{"compound": "Sc2UO6", "space_group": "P4_2/mnm", "method": "perturbation theory (r2SCAN)", "AMSET input high-frequency relative permittivity": 4.9}
{"compound": "Ba3CeTe7", "space_group": "Imm2", "method": "perturbation theory (r2SCAN)", "AMSET input high-frequency relative permittivity": 10.4}
{"compound": "AgCuCdSiTe4", "space_group": "I-4", "method": "perturbation theory (r2SCAN)", "AMSET input high-frequency relative permittivity": 10.3}
{"compound": "Tl2Cu2SnS4", "space_group": "Ibam", "method": "perturbation theory (r2SCAN)", "AMSET input high-frequency relative permittivity": 9.3}
{"compound": "Cd4TeSe3", "space_group": "I-42m", "system": "temperature: 300, bands: hse06, carriers: electrons, doping: 19", "method": "perturbation theory (r2SCAN)", "AMSET input high-frequency relative permittivity": 6.8}
{"compound": "La2CdO4", "space_group": "Fd-3m", "method": "perturbation theory (r2SCAN)", "AMSET input high-frequency relative permittivity": 4.1}
{"compound": "NaInSe2", "space_group": "R-3m", "method": "perturbation theory (r2SCAN)", "AMSET input high-frequency relative permittivity": 6.5}
{"compound": "CuPt-ordered GaAlAs2", "method": "perturbation theory (r2SCAN)", "AMSET input high-frequency relative permittivity": 9.7}
{"compound": "In4Sb2S9", "space_group": "P-3c1", "method": "perturbation theory (r2SCAN)", "AMSET input high-frequency relative permittivity": 10.2}
{"compound": "InGaAsP", "space_group": "R3m", "method": "perturbation theory (r2SCAN)", "AMSET input high-frequency relative permittivity": 11.2}
{"compound": "RbCuO2", "space_group": "Cmcm", "method": "perturbation theory (r2SCAN+U)", "AMSET input high-frequency relative permittivity": 3.6}
{"compound": "CdBeSe2", "space_group": "I-42d", "system": "temperature: 300, bands: hse06, carriers: holes, doping: 19", "method": "perturbation theory (r2SCAN)", "AMSET input high-frequency relative permittivity": 6.1}